Calculated properties

silica, O PKA, α-quartz prototype, PKA CN = 2 (Si), N = 180 atoms, T = 0 K, v0 along [-0.37 -0.63 1 -0.83], 23° to a PKA→neighbor bond, impact parameter b = 0.6 Å for Si 1.5 Å downrange, E_PKA = 35.7 eV, single run; r²SCAN molecular dynamics; recoil atom kinetic energy after 2.71 fs 23.59 eV; recoil atom kinetic energy after 3.84 fs 13.24 eV; recoil atom kinetic energy after 5.88 fs 9.67 eV; recoil atom kinetic energy after 8.65 fs 10.80 eV; recoil atom kinetic energy after 12.55 fs 8.83 eV; recoil atom kinetic energy after 19 fs 7.12 eV
monoclinic (P21/c) Hf0.5Zr0.5O2 with Al on 6.25% of the cation sites, Ce on 3.12% of the cation sites and compensating vacancies on 1.56% of the O sites, stress-free, one quasi-random Zr15Hf14Al2CeO63 cell; DFT (PBEsol) (remark: not checked against measurements); theoretical band-gap energy (counting any defect levels) 2.06 eV
Si(001)-2×1 with all other surface sites capped by H, band of the antisymmetric B-H stretch of BH2 bonded to Ge and Si (one mode per cell) at the reacting site after the step BH3(g) → BH2* + H* (at the two atoms of one dimer (bare Si and bare Ge)), supercell cross-section 2.4 nm²; DFT (PBEsol) (remark: not checked against measurements; the product may have lower forms; rough, from few k-points); sum of the two in-plane components of the infrared intensity per cell 52 km/mol
beta-gallium oxide, Al at the Ga position (Al_Ga), neutral defect on the tetrahedral Ga site, concentration 1 × 10²⁰ cm⁻³; PBEsol (partly with r²SCAN force constants) + T-matrix and Boltzmann transport (remark: the same calculation in r2SCAN missed its lab check; the longest shear waves are probably too slow); mean phonon-defect scattering rate τ⁻¹ at 1 THz from the force-constant perturbation VK alone 0.010 ns⁻¹
IGZO (space group P2/m, #10), N at the O position (N_O), Ga and Zn ordered in rows, charge 0, spin 1/2, on the O site with 2 Ga and 2 Zn at a mean 2.03 Å, about Cs symmetry, nucleus: Ga with 4 O at 1.87 to 2.20 Å and 1 N at 1.92 Å, 1.92 Å from the atom with the most spin, mean of 2 alike; HSE06 hybrid DFT (remark: the isotropic part lacks core polarization); gallium-69 contact hyperfine constant -123 MHz; ⁶⁹Ga anisotropic hyperfine parameter b (A∥ = a + 2b) 1.56 MHz
bare TiSi2 (001) substrate (C54 phase), C atom (bonded to H, 2 C and Mg; one of 6 alike) of intact adsorbed MgCp2, adsorbate coverage of 0.64 per nm²; r²SCAN+rVV10 (remark: the thin slab distorts; the surface is metastable, as it has a lower form; partly dissociated, with a bond stretched by over 18%); carbon–hydrogen bond length 1.08 Å; length of the shortest carbon–carbon bond 1.40 Å; longest C–C bond length 1.43 Å; carbon–magnesium bond length 2.47 Å; Δz above the uppermost heavy atom of the adsorbate-free surface 4.4 Å
amorphous In-Ga-Zn-O (In:Ga:Zn = 1:3:2), Ga atom (neighbours O at 1.84, 1.86 and 1.91 Å; H at 1.60 Å; nearest metal Ga at 2.84 Å; 1.6 Å from the defect) at an O vacancy holding one H (charge +1; as H on metal; the missing O was bonded to 1 In and 3 Ga; nearest metals Ga at 1.6 Å, Ga at 2.3 Å, In at 2.4 Å, Ga at 2.5 Å and Ga at 3.1 Å); LAK ΔSCF on r²SCAN geometries (remark: not checked against measurements; a learned potential made the glass; without the cell's charged background, about 0.2 eV higher per unit of positive charge); Ga 2p core-level shift (CLS) from the mean Ga binding energy in the pristine film 0.16 eV
pair of neutral Mo and In atoms in vacuum, lowest-lying state found, central collision (b = 0), energy in the centre-of-mass frame; scalar-relativistic ωB97M-V (remark: not checked against measurements); classical turning point at 1000 eV 0.700 Å; classical turning point at 3000 eV 0.4981 Å
Hf0.5Zr0.5O2:(Y,Ta) in the polar Pca2₁ phase, on 3.12% and 3.12% of cation sites respectively, unstressed, one Hf15Zr15YTaO64 special quasi-random structure, single-domain, long axis labelled 1, positive 3 along the polarization relative to the fluorite parent phase; DFT (PBEsol) (remark: not checked against measurements); piezoelectric tensor element e33 -1.46 C/m²; piezoelectric tensor element e31 -1.64 C/m²; piezoelectric tensor element e32 -1.58 C/m²; piezoelectric tensor element e15 -0.25 C/m²; piezoelectric tensor element e24 0.73 C/m²
gas-phase reaction AlH2(iBu) → AlH3 + Me2C=CH2; CCSD(T)//PBE0-D3(BJ) (remark: the same calculation in ωB97M-V missed its lab check; the saddle lies below the separated products); single-step barrier height in enthalpy at 298 K 98.0 kJ/mol
boron nitride (space group P63mc, #186), (10-10) IDB*; HSE06 on r²SCAN geometries (remark: not checked against measurements); fault energy per unit area 793 mJ/m²
first transition state in the aqueous oxidation of the Si-H bond of SiF3-H by peracetic acid, 3 further explicit waters, etchant at 1 mol/L, multistep oxidation; at this point: Si-O forms and H transfer; B3LYP-D4/C-PCM; internuclear distance of the scissile Si–H bond to the leaving group 1.454 Å; abs(ν_imag) 68 cm^-1; d(Si–O) of the forming bond 2.210 Å; ∠(incoming group···central atom–leaving group) 82 deg
polar orthorhombic (Pca21) HfO2 with Cd on 6.25% of the cation sites and compensating vacancies on 3.12% of the O sites, unstressed, one Hf30Cd2O62 SQS, uniform polarization inversion, SA-type oxygen displacement across the cation planes, Pbcm structure on the path; r²SCAN+rVV10; V/N_cation at the transition state 32.76 Å^3; theoretical band-gap energy (at the transition state) 3.36 eV
gas-phase HfF4 fragmenting into HfF3 and atomic fluorine; PBE0-D3(BJ)//ωB97X-D3(BJ) (remark: not checked against measurements); bond dissociation energy D_0 6.76 eV
surface reaction HI(ads) + Br(ads) → HBr(ads) + I(ads) on Mo(110) bearing 6.2 preadsorbed Br per nm², cell cross-section 1.12 nm^2; harmonic transition-state theory on r²SCAN+rVV10//rev-vdW-DF2 (remark: the same calculation in rev-vdW-DF2 missed its lab check on clean surfaces' barriers; the layer rearranges into a higher form than its reference, and a lower one may exist; the path may rise further; only an estimate, as no saddle converged); 200 °C forward rate constant per site at unit coverages, log10(k/s⁻¹) 2.1; 300 °C forward rate constant per site at unit coverages, log10(k/s⁻¹) 3.9; 400 °C forward rate constant per site at unit coverages, log10(k/s⁻¹) 5.1; log10 of the site-normalized backward rate constant in s⁻¹ at unit coverages, 300 °C 4.0
copper dialuminide (110) (space group I4/mcm, #140), outer planes as cut: Al2/Al/Cu2/Al at depths of 0.0/1.4/2.1/2.9 Å, axes: 6.0 × 6.0 × 4.9 Å; RPBE//rev-vdW-DF2 (remark: not checked against measurements); surface energy (at mid-range chemical potentials) 0.95 J/m^2